First-principles data

We ran GGA-PBEsol on a neutral B interstitial in Hf2MoRu (space group P4/mmm) (32-atom cell) and found that its electronic density of states near the Fermi level (within about 0.4 eV) is 0.749 states/eV per atom.
When ZrTi2Al5 (space group I4/mmm) is calculated with GGA-PBEsol, the electronic density of states near the Fermi level (within about 0.4 eV) is 0.526 states/eV per atom.
When a Co-on-Ni substitution in Ru3NiAl4 (space group Pmmm, no. 47) (with 25% cobalt) is calculated with r²SCAN, the electronic density of states near the Fermi level (within about 0.4 eV) is 0.593 states/eV per atom.
We ran DFT-LDA on a neutral native Ga interstitial in Ba2AgGa4Ge3 (space group P-4m2, no. 115) (simulation box of 30 atoms) and found that its electronic density of states near the Fermi level (within about 0.4 eV) is 0.343 states/eV per atom.
When Ta substituting for Mo in IrMoO5 (space group Amm2) (1 in 4) is calculated with mBEEF (remark: doubtful: the average over energy may be far from the value at the Fermi level itself, and can even change the other way), the electronic density of states near the Fermi level (within about 0.4 eV) is 0.262 states/eV per atom.
When a neutral Al-on-Ti antisite in TiPt2Al (space group P4/mmm) (under -1% of biaxial strain in the (001) plane, 48-atom cell) is calculated with HSE, the electronic density of states near the Fermi level (within about 0.4 eV) is 0.423 states/eV per atom.
When an Au-on-Ag substitution (next to 6 Ag and 6 Co) in Co5Ag2Cu (space group P3m1, no. 156) (with 25% gold) is calculated with r²SCAN, the electronic density of states near the Fermi level (within about 0.4 eV) is 0.659 states/eV per atom, the spin polarization P close to the Fermi level is -59.15 %, the net magnetic moment of the simulation cell (spin only) is 18.79 Bohr magnetons and the maximum site-projected spin moment is 2.059 Bohr magnetons.
We ran r²SCAN on a neutral Ni antisite on the Co site in FeCo3Ni3 (space group P6_3/m, no. 176) (simulation box of 28 atoms) and found that its electronic density of states near the Fermi level (within about 0.4 eV) is 0.654 states/eV per atom, its spin polarization P close to the Fermi level is -58.56 %, its net magnetic moment of the simulation cell (spin only) is 40.05 Bohr magnetons and its maximum site-projected spin moment is 3.025 Bohr magnetons.